Compound, Symmetry, Case, Method, Remark, Result
Cl8Hg2NiTl2, No. 12, -, r²SCAN+U+rVV10, -, nearest-neighbour Hg–Cl distance 2.32 Å; nearest-neighbour Ni–Cl distance 2.34 Å; nearest-neighbour Tl–Cl distance 3.08 Å
HfV2O7, Pa-3, "Co on Hf's site, in the growth that favours it most", r²SCAN with HSE06 band edges, further charges may be stable, formation energy (E_F = E_g/2) 2.05 eV
C15H10N4, No. 2, -, r²SCAN+rVV10 shifted to the HSE06 gap, -, theoretical maximum power conversion efficiency of a 0.5 μm thick solar cell from direct absorption 23.7 %
Sr2IrBiN, P4/mmm, -, r²SCAN+rVV10, -, T_vis of a 10 nm film 46 %